Formula, Space group, System, Method, Remark, Result
D022 TiAl3, -, "(100)-oriented surface, d_slab = 5.8 Å", DFT (LDA), -, work function 4.4 eV
ordered Hf0.25Zr0.5Ti0.25O2, P-42m, "neutral v_O center (3-fold site), 24-atom simulation cell, with respect to the elemental phases", DFT-PBE, doubtful: it includes the strain energy of another functional's geometry, formation energy 5.6 eV
InSb3Se2Te4, Cm, -, DFT-PBE, -, lattice constant a 21.11 Å; lattice constant b 4.249 Å; lattice constant c 7.318 Å; density 5.850 g/cm³; mean distance to the nearest neighbour 2.898 Å; β of the conventional cell 96.50 °
HfTaSi4, P21/m, -, DFT (LDA), -, density of states within about 0.4 eV of the Fermi level 0.396 states/eV per atom
zinc-blende AlAs, F-43m, -, PET-MAD-S 1.6+D3(BJ) (machine-learned potential), -, highest zone-centre vibration of the computed cell 390.7 cm⁻¹
Si4C, R3m, "(11-20)-oriented surface, d_slab = 5.2 Å", DFT-r2SCAN, -, work function 4.9 eV
ordered Na0.25Li0.75GaS2, P-4, -, DFT-PBEsol, -, calculated band gap 2.8 eV
Pt, Fm-3m, "(001)-oriented surface, d_slab = 13.7 Å", DFT-PBEsol, -, density of states within about 0.2 eV of the Fermi level 1.890 states/eV per atom
In5Sb4Bi, Cm, -, DFT (LDA), -, calculated gap between filled and empty levels 0.000 eV
ordered GeS0.2Se0.4Te0.4, Cm, -, HSEsol, -, calculated smallest direct gap 0.503 eV
δ′-NbN, P63/mmc, "neutral Nb vacancy, 36-atom cell", DFT-PBE, -, density of states within about 0.4 eV of the Fermi level 0.272 states/eV per atom
P2Se3, P21/c, "two-dimensional structure, 3 layers thick", DFT-HSE06, -, calculated band gap 2.3 eV